Calculated properties

crystal, symmetry, functional, result
LaRhAuZn, "Pmma, orthorhombic", r2SCAN+rVV10, density ρ 10.62 g/cc; ΔE vs. competing phases 63 meV per atom; energy of cohesion 4.55 eV per atom; DOS at the Fermi level 0.53 per eV per atom
cinnabar-type HgSe, "P3₂21, trigonal", "a photovoltaic cell's simulation (drift-diffusion, with HSE06's gap and AMSET on r2SCAN's bands)", power conversion efficiency under 638 nm laser illumination 30.4 %; fill factor (FF) under a 638 nm laser 74 %; short-circuit current per unit incident power under 638 nm laser illumination 456 mA/W; open-circuit voltage (VOC) at a laser wavelength of 638 nm 0.90 V
Cr2TcO6, P42/mnm, r2SCAN+U, highest magnetic moment on any atom 2.31 Bohr magnetons; magnetization 0.90 T; absolute value of the spin polarization at EF 100 %; energy of the lowest non-ferromagnetic order relative to the ferromagnetic state 16 meV per magnetic atom
Ca2SnS4, I-42d, DD-r2SCANH with spin-orbit coupling, Eg^dir − Eg (DD-r2SCANH) 0.00 eV